r2SCAN+rVV10 predicts that Sr2CaPbS4 in P2/m has a Ca–S nearest-neighbor distance of 2.90 Å, a Sr–S nearest-neighbor distance of 2.95 Å and a Pb–S nearest-neighbor distance of 2.97 Å.
DFT (r2SCAN) gives Zr3SnP in Cmcm a Zr–P nearest-neighbor distance of 2.50 Å and a Zr–Sn nearest-neighbor distance of 2.95 Å.
r2SCAN+rVV10 predicts that BaAu2GeTe2S2 in C2 has a Ge–S nearest-neighbor distance of 2.25 Å, an Au–S nearest-neighbor distance of 2.36 Å, an Au–Te nearest-neighbor distance of 2.59 Å and a Ba–S nearest-neighbor distance of 3.30 Å.
r2SCAN+rVV10 gives Y8Si3AsTe3 in R-3m an Y–Si nearest-neighbor distance of 2.85 Å, an Y–As nearest-neighbor distance of 2.91 Å and an Y–Te nearest-neighbor distance of 3.11 Å.
DFT (r2SCAN) predicts that SrYBO4 in P21/m has a B–O nearest-neighbor distance of 1.48 Å, an Y–O nearest-neighbor distance of 2.25 Å and a Sr–O nearest-neighbor distance of 2.57 Å.
r2SCAN+rVV10 predicts that SrLaO2I in Cmcm has a La–O nearest-neighbor distance of 2.31 Å, a Sr–O nearest-neighbor distance of 2.43 Å and a Sr–I nearest-neighbor distance of 3.72 Å.
r2SCAN+U gives Ca2MnNb2O8 in C2/c a Nb–O nearest-neighbor distance of 1.85 Å, a Mn–O nearest-neighbor distance of 2.14 Å and a Ca–O nearest-neighbor distance of 2.22 Å.
DFT (r2SCAN) predicts that Pu2MnSi2 in C2/m has a nearest-neighbour Si–Si distance of 2.42 Å, a Mn–Si nearest-neighbor distance of 2.50 Å and a Pu–Si nearest-neighbor distance of 2.95 Å.
DFT (r2SCAN) gives Nb6Ni16Ge7 in Fm-3m a Ni–Ge nearest-neighbor distance of 2.30 Å and a Nb–Ni nearest-neighbor distance of 2.72 Å.
r2SCAN+rVV10 predicts that BiAs3Se6 in P21/m has an As–Se nearest-neighbor distance of 2.40 Å and a Bi–Se nearest-neighbor distance of 2.78 Å.
DFT (r2SCAN) predicts that La3Nb8O24 in C2/m has a Nb–O nearest-neighbor distance of 1.91 Å and a La–O nearest-neighbor distance of 2.57 Å.
r2SCAN+U predicts that Cs2Cu3FeF12 in P1 has a Cu–F nearest-neighbor distance of 1.88 Å, a Fe–F nearest-neighbor distance of 1.91 Å and a Cs–F nearest-neighbor distance of 3.04 Å.